a collision-limit estimate on ωB97M-V//PBE0-D3(BJ) gives the gas-phase reaction [InI3]2 → 2 InI3 (remark: not checked against measurements) an upper-bound log10 k(p→∞) at 200 °C, with k in s⁻¹ of 7.9, an upper-bound log10 k(p→∞) at 300 °C, with k in s⁻¹ of 9.8 and an upper-bound log10 k(p→∞) at 400 °C, with k in s⁻¹ of 11.2.